compound	space group	system	method	remark	result
surface reaction SiHCl3(ads) → SiCl3(ads) + H(ads) on NiSi(111) (Ni/Si termination, Ni precoverage 7.8 nm⁻²)	-	simulation cell of 1.16 nm² in the surface plane	harmonic transition-state theory on RPBE//rev-vdW-DF2	no saddle, as the path falls straight to the products; may be too fast, as any rise to the separated fragments isn't counted	log10 of the fraction of gas-phase collisions with the surface that lead to reaction at 300 °C -0.6
amorphous In-Ga-Zn-O (In:Ga:Zn = 5:1:6)	-	O atom (bonded to 1 In and 3 Zn; 3.07 Å from the defect) (the lower in shift of 2 such) at an O vacancy (charge 0; the missing O was bonded to 4 Zn; nearest metals Zn at 1.5 Å, Zn at 1.6 Å, Zn at 1.7 Å, Zn at 2.9 Å and Zn at 3.2 Å)	r²SCAN	not checked against measurements; a learned potential made the glass; with the core hole its sign may differ	initial-state O 1s core-level binding energy shift relative to the O average in the defect-free film 0.06 eV; O 1s binding energy shift in the initial-state approximation, relative to the same atom without the defect -0.06 eV
molybdenum (100) surface, bare before adsorption, with 5.1 × 10¹⁴ H atoms/cm² adsorbed	-	removal of one surface atom as Mo(g), lateral cell area of 0.79 nm²	r²SCAN+rVV10	not checked against measurements; a rebuilt layer, which a real surface needn't reach; an upper bound; r2SCAN+rVV10's magnetism here may be an artefact	ΔE_removal at the most favorable site found, with any ligands drawn from the surface 6.47 eV
F-terminated m-HfO2(-111) (18.3 F nm⁻²)	-	reaction HfCl4* → Hf vacancy + HfCl4(g) at a top Hf atom (originally bonded to 6 F; already out on the surface, 6.3 Å from its lattice site), rebuilt surface geometry, in-plane cell area 1.31 nm²	ωB97M-V//r²SCAN+rVV10	not checked against measurements; a state may be metastable; includes a rearrangement of the surface; the surface has many rebuilt forms, and lower ones may exist; the surface is metastable, as it has a lower form	E_des(etch product) 2.16 eV
trimethylchlorosilane (TMCS) on a bare (100)-oriented TaC substrate	-	coverage 0.78 per nm², reacted: split into SiC3H9 (on C and Ta) and Cl (on Ta), 1 Si-Cl bond opened	r²SCAN+rVV10	this method missed its lab check; other products may be lower	reactive adsorption energy relative to the gas-phase molecule (negative = exothermic) -1.42 eV
LaCl3(10-10)	-	reaction La(N2H4)* + N2H4(g) → La(N2H4)2* at a top La atom (originally bonded to 8 Cl), 1.96 nm² cell	RPBE//r²SCAN+rVV10	not checked against measurements; a state may be metastable	reaction energy of ligand uptake -0.18 eV
cubic Y2O3	Ia-3	Ca on Y's site next to Zr on Y's site, charge 0, on the Y site with 6 O at 2.28 Å and the Y site with 6 O at 2.25 to 2.33 Å, atom: Zr with 6 O at 2.06 to 2.23 Å, part of the defect	r²SCAN	-	net Bader charge on Zr in the ground state 2.61 e
the reaction Ni(Cp)* → Ni(cyclo[CCHCHCHCH])* + H* on Al-terminated NiAl(100)	-	-	harmonic transition-state theory on rev-vdW-DF2	this method missed its lab check on barriers	log10 kf(200 °C) in s⁻¹ -0.9; log10 kf(300 °C) in s⁻¹ 1.4; log10 kf(400 °C) in s⁻¹ 3.1; log10 of the backward rate constant in site⁻¹ s⁻¹ at 300 °C and unit coverages 1.6